formula  space group  system  experiment  functional  computed band-gap energy [eV]
Sc₂BN₃  C2/m  -  -  BEEF-vdW  0.00
antifluorite sodium telluride  -  -  -  DSH  3.64
MnRu2Sn  P4/mmm  -  -  AM05  0.00
AlCo₂La₂Si  P4mm  -  -  GGA-PBEsol  0.00
ZnHg₄S₅  I4̄m2  -  -  GGA-PBEsol  0.00
MoCo3  I4/mmm  -  -  GGA-PBEsol  0.00
Ni₇Co  Fm3̄m  -  -  HISS  0.00
CsLuO2  P63/mmc  -  -  TASK  3.98
NaSbSe2  R-3m  +1.5% biaxial strain in the (11-20) plane, other dimensions held  unstrained NaSbSe2 (Fm-3m): band gap 1.3 eV (298 K, approximate)  Hartree-Fock  5.72
9R-zinc sulfide  -  -  ZnS (sphalerite, F-43m): band gap 3.6 eV  r2SCAN0  4.46
Heusler AlCo₂Ti  Fm3̄m  under uniaxial strain of -1% in the [110] direction  -  r2SCAN+SOC  0.00
Mn₂Pb₂S₃Te  Pm  -  -  HSE  2.02